1. SrCo2Si2 (Cmcm): HSE06 hybrid DFT theoretical bandgap 0.00 eV
2. C16H14Cl2CuN4S2 (P21/c): r2SCAN+rVV10 theoretical bandgap 1.37 eV
3. Rb4AtBr3 (Cmmm): HSE06 hybrid DFT theoretical bandgap 4.43 eV
4. PdIn2Ga3 (P63/mmc): r2SCAN meta-GGA theoretical bandgap 0.00 eV